a Ge dangling bond (backed by two Ge and one O) with Sb in place of the Ge near the interface of HfO2 on Ge(001), 0.3 Å into the Ge from interface 2, the lower (001) face of Ge against HfO2 / HSE06 hybrid DFT (remark: one site in one model; this method missed its lab check) / isotropic Sb-121 hyperfine coupling of the atom with the most spin (charge state -1) -231.6 MHz